First-principles data

amorphous Ga2O3 (a-Ga2O3), metal atom (of those within 4 Å) whose 1s level changes most at interstitial H (charge +1); LAK on r2SCAN geometries (remark: such values missed their lab check; a learned potential made the glass; some sites include a lasting rearrangement of the glass); mean absolute quadrupolar coupling constant C_Q (e²qQ/h) of ⁷¹Ga over the 3 sites with 6 O neighbours 10.7 MHz
a-In–Ga–Zn–O with cation ratio In:Ga:Zn = 5:1:6, metal with a share of the trapped electrons at an O vacancy holding one H (charge -1; with two electrons trapped on metals); r2SCAN (remark: such values missed their lab check; a learned potential made the glass; most sites may ionize in a larger cell; most sites are probably less stable than at charge +1); highest gallium-71 quadrupolar coupling magnitude C_Q across 5 sites where the atom is gallium 49.0 MHz; ⁷¹Ga NMR C_Q magnitude spread (1σ, 5 sites where that atom is Ga) 13.9 MHz
amorphous ternary oxide containing indium and gallium in a mole ratio of 1 to 5, nearest metal to an H on metal at an O vacancy holding two H (charge 0); LAK on r2SCAN geometries (remark: such values missed their lab check; a learned potential made the glass; some sites include a lasting rearrangement of the glass); arithmetic mean of the unsigned ⁷¹Ga quadrupole couplings C_Q (eQV_zz/h) at 16 such gallium sites 22.2 MHz; lowest gallium-71 quadrupolar coupling magnitude C_Q across 16 sites where the atom is gallium 10.6 MHz; highest gallium-71 quadrupolar coupling magnitude C_Q across 16 sites where the atom is gallium 34.3 MHz; ⁷¹Ga NMR C_Q magnitude spread (1σ, 16 sites where that atom is Ga) 7.4 MHz; average absolute ⁷¹Ga C_Q of the 5 Ga sites with 3 O bonds and 1 H bonds 23.5 MHz; average absolute ⁷¹Ga C_Q of the 10 Ga sites with 4 O bonds and 1 H bonds 20.6 MHz
amorphous ternary oxide containing gallium and zinc in a mole ratio of 1 to 2, nearest metal to an H on metal at an O vacancy holding two H (charge 0); r2SCAN (remark: such values missed their lab check; a learned potential made the glass; some sites include a lasting rearrangement of the glass); highest gallium-71 quadrupolar coupling magnitude C_Q across 7 sites where the atom is gallium 20.7 MHz; ⁷¹Ga NMR C_Q magnitude spread (1σ, 7 sites where that atom is Ga) 3.8 MHz
amorphous ternary oxide containing indium and gallium in a mole ratio of 2 to 1, nearest metal to an H on metal at interstitial H (charge -1); r2SCAN (remark: such values missed their lab check; a learned potential made the glass; some sites aren't minima in HSE06; some sites include a lasting rearrangement of the glass; most sites probably have a lower form); arithmetic mean of the unsigned ⁷¹Ga quadrupole couplings C_Q (eQV_zz/h) at 11 such gallium sites 17.0 MHz; lowest gallium-71 quadrupolar coupling magnitude C_Q across 11 sites where the atom is gallium 7.4 MHz; highest gallium-71 quadrupolar coupling magnitude C_Q across 11 sites where the atom is gallium 29.1 MHz; ⁷¹Ga NMR C_Q magnitude spread (1σ, 11 sites where that atom is Ga) 7.7 MHz; average absolute ⁷¹Ga C_Q of the 5 Ga sites with 3 O bonds and 1 H bonds 21.2 MHz; average absolute ⁷¹Ga C_Q of the 5 Ga sites with 4 O bonds and 1 H bonds 13.9 MHz
amorphous In-Ga-Zn oxide (In:Ga:Zn = 2:1:1), nearest metal to an H on metal at interstitial H (charge -1); r2SCAN (remark: such values missed their lab check; a learned potential made the glass; some sites include a lasting rearrangement of the glass; most sites probably have a lower form); arithmetic mean of the unsigned ⁷¹Ga quadrupole couplings C_Q (eQV_zz/h) at 8 such gallium sites 17.3 MHz; lowest gallium-71 quadrupolar coupling magnitude C_Q across 8 sites where the atom is gallium 2.6 MHz